Simulation summary

With DFT-PBEsol, we obtain for the perovskite modification of SrHfO3 ((111) layer biaxially strained by -2%, P21/c space group) (remark: not checked against measurements) a lowest zone-center optical phonon frequency of the 20-atom cell without LO-TO splitting of 87 1/cm and a highest long-wavelength optical phonon frequency (20-atom cell, no longitudinal-transverse splitting) of 830 1/cm.

With DFT-PBEsol, we obtain for Ruddlesden-Popper-type Sr3Hf2O7 ((001) layer biaxially strained by -2%, C2/c space group) (remark: not checked against measurements) a lowest zone-center optical phonon frequency of the 24-atom cell without LO-TO splitting of 58 1/cm and a highest long-wavelength optical phonon frequency (24-atom cell, no longitudinal-transverse splitting) of 832 1/cm.